| crystal | space group | system | theory | density of states within about 0.4 eV of the Fermi level [states/eV per atom] |
|---|---|---|---|---|
| LaV6Sn6 | P6/mmm, No. 191 | antimony incorporated on the tin sublattice (site 1 of 3), 1 out of 18 | GGA-PBEsol | 0.682 |